Computed values

Calculations on a free-standing 1.2 nm thick (100) film of Al (Fm-3m) (6 atomic layers) with RPBE on rescaled r²SCAN geometries (remark: not checked against measurements) yield a formation energy per atom relative to the parent bulk crystal at 0 K of 0.146 eV per atom and a (E − E<sub>bulk</sub>)/A at 0 K (A the nominal surface area) of 0.85 J/m^2.

Calculations on a free-standing wire, 1.17 nm across and running along [100], of cubic intermetallic IrAl (#221) (Al<sub>12</sub>Ir<sub>12</sub> per period, 24 atoms in total) with RPBE on rescaled r²SCAN geometries (remark: not checked against measurements) yield a formation energy per atom relative to the parent bulk crystal at 0 K of 0.616 eV per atom and a (E − E<sub>bulk</sub>)/A at 0 K (A the nominal surface area) of 2.10 J/m^2.

With DFT (r2SCAN), we obtain for a free-standing wire, 0.83 nm across and running along [100], of cubic titanium nitride (TiN) (#225) (Ti<sub>12</sub>N<sub>12</sub> per period, 24 atoms in total) (remark: not checked against measurements) a formation energy per atom relative to the parent bulk crystal at 0 K of 0.543 eV per atom and a (E − E<sub>bulk</sub>)/A at 0 K (A the nominal surface area) of 1.90 J/m^2.

Calculations on a freestanding 1.35 nm thick membrane with (110) surface orientation, made of cubic W (#229) (6 monolayers) with RPBE on rescaled r²SCAN geometries (remark: not checked against measurements) yield a formation energy per atom relative to the parent bulk crystal at 0 K of 0.465 eV per atom and a (E − E<sub>bulk</sub>)/A at 0 K (A the nominal surface area) of 3.09 J/m^2.